DFT results

Q: What does DFT (r2SCAN) give for Zr3As2 in Pnma?
A: The magnetic moment is 0.00 μB per atom.

Q: What does r²SCAN+U give for pyroxmangite (MnSiO3) in P-1 (remark: not an altermagnet)?
A: The spin polarisation of a current along its best direction is 0.00 %, the largest altermagnetic splitting is 0.00 eV and the mean altermagnetic splitting is 0.000 eV.

Q: What does hybrid DFT (HSE06) give for HgZnSi2P4 in I-4, #82?
A: The volume is 20.1 Å³ per atom.

Task: estimate the r²SCAN+rVV10 result for Hg3S2F2 in I213, #199.
Answer: calculated band gap 2.41 eV

Task: estimate the r²SCAN+rVV10 result for K2TeS4 in C2/m.
Answer: volume 26.4 Å³ per atom

Task: estimate the r²SCAN+rVV10 result for the (102) surface of LiYAsH in P4/nmm.
Answer: surface energy 1.10 J/m²

Task: estimate the DFT (r2SCAN) result for Ag2CdGeS4 in Pmn21, #31.
Answer: electronic permittivity by r2SCAN 6.32

Task: estimate the DFT (r2SCAN) result for monoclinic dicopper tin trisulfide.
Answer: density 4.74 g/cm³, energy above competing phases 19 meV/atom, cohesive energy 3.74 eV/atom and states at Fermi level 0.01 per eV per atom
In experiments on Cu2SnS3 (Cc), the density is 4.708 g/cm³ (monoclinic, X-ray density).

Task: estimate the DFT (r2SCAN) result for Fe3SnGe2 in P6/mmm, #191.
Answer: formation energy 0.04 eV per atom

Q: What does DFT (r2SCAN) give for aluminum arsenate in I-4, #82?
A: The formation energy is -2.16 eV per atom.
As measured, AlAsO4 (P3121) has a formation enthalpy of -1431.1 kJ/mol (298.15 K).

Q: What does hybrid DFT (HSE06) give for SrCa(CO3)2 in Pmc21, #26?
A: The calculated band gap is 6.35 eV.

Task: estimate the DFT (r2SCAN) result for Fe3Ir in P-6m2, #187.
Answer: largest atomic moment 3.08 μB, magnetisation 0.00 T, size of the spin polarisation at Fermi level 0.00 % and lead of parallel spins over the best other order -76.6 meV per magnetic atom